Computed values

| formula | case | method | remark | isotropic ¹⁷⁷Hf hyperfine coupling a [MHz] | axial ¹⁷⁷Hf hyperfine coupling b (A∥ = a + 2b) [MHz] |
|---|---|---|---|---|---|
| monoclinic HfO2 | Al_Hf-F_O pair, charge +1, spin 1/2, on the O site with 3 Hf at a mean 2.08 Å, about C1 symmetry, nucleus: Hf with 7 O at 2.02 to 2.28 Å, 2.12 Å from the atom with the most spin | r2SCAN on HSE06 geometries | a lower, rearranged state exists; the isotropic part lacks core polarization | -20.5 | -0.82 |